First-principles data

According to r2SCAN meta-GGA, Rh2CuSe4 in Fd-3m, #227 has an enthalpy of formation of -0.48 eV per atom.
At the r2SCAN meta-GGA level, Ta2O3F4 in P4/m shows a clamped-ion permittivity ε_∞ computed with the r2SCAN functional of 2.92.
At the DFT (PBEsol) level, CaTaO4H in P2_1, #4 shows a crystal density of 6.01 g/cm3.
At the HSE06 hybrid DFT level, RbAuI3 in C2/m shows a computed smallest direct gap of 0.94 eV.